Computed values

Task: estimate the B3LYP-D4/C-PCM result for the third transition state in the aqueous cleavage of the B-F bond of [B(OH)3-F]⁻ by water (helped by HF) (3 further explicit waters, etchant at 1 mol/L, dissociative path; at this point: B-O forms).
Answer: internuclear distance of the scissile B–F bond to the leaving group 4.871 Å, unsigned wavenumber of the imaginary mode 227 cm⁻¹, r(B–O, forming) 1.941 Å and attack angle relative to the bond to the leaving group 50 °